Simulation summary

NiPt [R-3m, rhombohedral], collinear AFM, moments changing sign from one (11-20) plane to the next by DFT-PBE => calculated E_gap 0.0 eV [experiment: Pt0.5Ni0.5 (alloy, disordered fcc, Fm-3m): band gap = 0 eV (a metal, no gap)]